Formula; System; Functional; Remark; Most stable defect charge state at the valence-band edge of 4H-SiC [e]; Defect charge state with the Fermi level at the conduction band edge of 4H-SiC [e]
C_Si near the SiO2/4H-SiC heterointerface, model 3 with both polar faces; 3.2 Å into 4H-SiC from interface 1 (Si face, (0001), 4H-SiC/SiO2), site bonded to 4 C; TASK; "one site in one model; shallow levels aren't counted"; 0.00; -1